Simulation summary

Within r2SCAN meta-GGA, interstitial S (S_i) diffusion in Al3 Ru2 (space group I4/mmm) (at the highest saddle for in-plane diffusion in (001), S coordinated by 3 Al and 2 Ru, host Al displaced off lattice sites) is found to have a Bader charge on S of -1.19 e and a S Bader volume of 15.2 Å³.
Within HSE06 ΔSCF, an Al atom (bonded to 1 H at 1.56 Å and 3 O at 1.72 to 1.83 Å; bonded to the added H; 0.5 Å into the amorphous SiO2 from the interface) at interstitial H (charge -1; 1.4 Å into the amorphous SiO2 from the interface) in a stack of non-crystalline Al2O3 layer over a non-crystalline SiO2 underlayer (remark: atoms' shifts narrowly missed their lab check; one small model of the interface; the frozen core made Al's shifts 12% off in test molecules; not converged with the cell's size) is found to have a ΔE_B(Al 2p) relative to the same atom in the defect-free system of -1.63 eV.